Crystal	Functional	Remark	Result
gas-phase reaction SnMe3(O2CH) → SnHMe3 + CO2	CCSD(T)//PBE0-D3(BJ)	not checked against measurements	reaction enthalpy at 298 K 50.5 kJ mol⁻¹
gas-phase reaction TiCp2(NMe2)2 → TiCp2H(NMe2) + MeN=CH2	PBE0-D3(BJ)	not checked against measurements	reaction enthalpy at 298 K 117.0 kJ mol⁻¹; reaction entropy at 298 K and 1 bar 179 J/(mol K)
gas-phase reaction Sc(OEt)3 + H2O → Sc(OH)(OEt)2 + EtOH	CCSD(T)//PBE0-D3(BJ)	not checked against measurements	reaction enthalpy at 298 K 11.4 kJ mol⁻¹
gas-phase abstraction Pt(MeCp)(CH3)3 + Cl → Pt(cyclo[C(CH2)CHCHCHCH])(CH3)3 + HCl	ωB97M-V//ωB97X-D3(BJ)	this method missed its lab check on transition metals' reaction enthalpies	enthalpy of reaction at 298 K -44.2 kJ mol⁻¹; ΔrG(100 °C, 1 bar) -51.3 kJ mol⁻¹; ΔrG(200 °C, 1 bar) -53.9 kJ mol⁻¹; ΔrG(300 °C, 1 bar) -56.7 kJ mol⁻¹; ΔrG(400 °C, 1 bar) -59.6 kJ mol⁻¹
gas-phase reaction Si(CH3)3(N(C(CH3)(NCH3))(CH3)) → Si(CH3)(N(C(CH3)(NCH3))(CH3)) + C2H6	PBE0-D3(BJ)	not checked against measurements	reaction enthalpy at 298 K 159.9 kJ mol⁻¹; reaction entropy at 298 K and 1 bar 165 J/(mol K)
gas-phase reaction CHCF → CHC + F	ωB97M-V//PBE0-D3(BJ)	not checked against measurements	reaction enthalpy at 298 K 558.9 kJ mol⁻¹
homogeneous gas reaction MoO2Cl2 + H2 → Mo(OH)2Cl2 (addition route)	r²SCAN-D4//ωB97X-D3(BJ)	not checked against measurements	enthalpy of reaction at 298 K 56.9 kJ mol⁻¹
gas-phase reaction SiH3(CF3) → SiH2 + CHF3	CCSD(T)//PBE0-D3(BJ)	-	reaction enthalpy at 298 K 195.6 kJ mol⁻¹